DFT results

Formula	Symmetry	Case	Theory	Remark	Relative energy (above r2SCAN's most stable site, which has He next to 4 Ti and 1 N; without zero-point energy) [eV]
Ti2N	P42/mnm	interstitial He, another low site, He next to 4 Ti and 4 N, 1.93 Å from the nearest ideal Ti site	r2SCAN meta-GGA	not checked against measurements	0.02